Computed values

[r2SCAN] Cu3TaSeS2Te (space group Cm): ΔHf = -0.6 eV/atom
[PET-MAD-S 1.6+D3(BJ) (machine-learned potential)] KBeP (potassium beryllium phosphide) (space group P-6m2): ΔHf = -0.6 eV/atom
[vdW-DF-C09] Hf-Ti-Pt compound Hf2TiPt9 (space group P-3m1) (remark: doubtful: it includes the strain energy of another functional's geometry): ΔHf = -1.0 eV/atom
[r²SCAN+D3(BJ)] scandium tantalate (ScTaO4) (space group P21/c): ΔHf = -3.5 eV/atom
[PBEsol] K2NaInBr4 (space group P2/m): ΔHf = -1.5 eV/atom
[RPA@r²SCAN] NbMoVCrC2 (space group P4mm): ΔHf = -0.3 eV/atom
[r2SCAN] HfGe2Si3N8 (space group R-3m): ΔHf = -0.7 eV/atom
[OFR2] Y2SbO2 (space group I4/mmm): ΔHf = -2.8 eV/atom
[BEEF-vdW] GePb10C (space group P3m1): ΔHf = 0.6 eV/atom
[PBEsol] Hg5SSeTe3 (space group R3m): ΔHf = -0.1 eV/atom
[vdW-DF-C09] Ba2Ca2Au4As3P (space group Cm) (remark: doubtful: it includes the strain energy of another functional's geometry): ΔHf = -0.9 eV/atom
[r²SCAN+rVV10+SOC] Hf3Pt2SSe9 (space group P3m1): ΔHf = -1.1 eV/atom
[OFR2] Mg-Hf-Sn compound MgHf2Sn (space group P4/mmm): ΔHf = -0.2 eV/atom
[optB88-vdW] SnPbSi (tin lead silicide) (space group P3m1): ΔHf = 0.3 eV/atom
[PBEsol] Mn3Ge4S3Se4 (space group R3m) (remark: not the ground state): ΔHf = -0.3 eV/atom
[LDA] Ag2MnSnS4 (silver manganese tin sulfide) (space group I-42m) (remark: doubtful: it includes the strain energy of another functional's geometry): ΔHf = -0.2 eV/atom
[PET-OMAD-S (machine-learned potential)] Ca-Zr-Pt compound CaZr2Pt2 (space group I4/mmm): ΔHf = -0.8 eV/atom
[TPSS] CsKPdO2 (space group C2/m) (remark: doubtful: it includes the strain energy of another functional's geometry): ΔHf = -0.9 eV/atom
[r²SCAN+D3(BJ)-ATM] K2CdSnO4 (space group I-4): ΔHf = -1.6 eV/atom
[HSE06] Sn4SiGe3 (space group Cm): ΔHf = 0.1 eV/atom
[r²SCAN-L] MgCaTe2 (magnesium calcium telluride) (space group P4/mmm): ΔHf = -1.3 eV/atom
[PBEsol] Co-Pd-Al compound Co2PdAl3 (space group P-3m1): ΔHf = -0.7 eV/atom
[MACE-MPA-0 (machine-learned potential)] Li2AcAlSe3S (space group Cm): ΔHf = -1.5 eV/atom
[PBEsol] CaRu2C2 (calcium ruthenium carbide) (space group Fddd): ΔHf = -0.1 eV/atom